Calculated properties

Formula & System & Theory & Remark & ¹¹⁵In C_Q [MHz] \\
\hline
low-density non-crystalline InGaZnO4 (mass density 5.24 g/cm³) & In atom (bonded to 5 O; 3.88 Å from the defect) at interstitial H (charge +1; as a hydroxyl; nearest metals Zn at 2.4 Å, Zn at 2.5 Å, In at 2.7 Å, Ga at 3.5 Å and In at 3.6 Å) & LAK on r2SCAN geometries & such values missed their lab check, which had only other elements; a learned potential made the glass & 129 \\